{"compound": "AlGaSrTe4", "space_group": "P4/nbm", "system": "(310) face", "method": "r²SCAN+rVV10", "surface energy [J/m2]": 0.4}
{"compound": "RhTbAs", "space_group": "Pnma", "system": "(201) face", "method": "DFT-r2SCAN", "surface energy [J/m2]": 1.3}
{"compound": "MoCuO4-III", "space_group": "P-1", "system": "(001) face", "method": "r²SCAN+U", "surface energy [J/m2]": 0.4}
{"compound": "SnFeLaCaO6", "space_group": "Pc", "system": "(111) face", "method": "DFT-r2SCAN", "surface energy [J/m2]": 1.3}
{"compound": "Fe3Mn3Si2", "space_group": "R3m", "system": "(01-18) face", "method": "DFT-r2SCAN", "surface energy [J/m2]": 1.9}
{"compound": "rocksalt ZrAs", "system": "(100) face", "method": "DFT-r2SCAN", "surface energy [J/m2]": 0.7}
{"compound": "FeAsS", "space_group": "P2_1/c", "system": "(001) face, NM calculation", "method": "DFT-r2SCAN", "surface energy [J/m2]": 1.2}
{"compound": "AlCo4Si3", "space_group": "R3", "system": "(10-11) face", "method": "DFT-r2SCAN", "surface energy [J/m2]": 2.1}
{"compound": "C6O2F4", "space_group": "P2_1/c", "system": "(102) face", "method": "r²SCAN+rVV10", "surface energy [J/m2]": 0.1}
{"compound": "Zr5Ge4", "space_group": "Pnma", "system": "(101) face", "method": "DFT-r2SCAN", "surface energy [J/m2]": 1.7}
{"compound": "SrB4Se7", "space_group": "Pmn2_1", "system": "(100) face", "method": "DFT-r2SCAN", "surface energy [J/m2]": 0.5}
{"compound": "MgY2O", "space_group": "R-3m", "system": "(10-17) face", "method": "DFT-r2SCAN", "surface energy [J/m2]": 1.0}
{"compound": "hR24-WB3", "space_group": "R-3m", "system": "(10-11) surface", "method": "DFT-r2SCAN", "surface energy [J/m2]": 2.9}
{"compound": "ReW3", "space_group": "Fm-3m", "system": "(111) face", "method": "DFT-PBEsol", "surface energy [J/m2]": 3.8}
{"compound": "HfRh3C", "space_group": "Pm-3m", "system": "(100) surface", "method": "r²SCAN+rVV10", "surface energy [J/m2]": 1.4}
{"compound": "ordered CdTe0.75Se0.25", "space_group": "I-42m", "system": "(102) face", "method": "r²SCAN+rVV10", "surface energy [J/m2]": 0.4}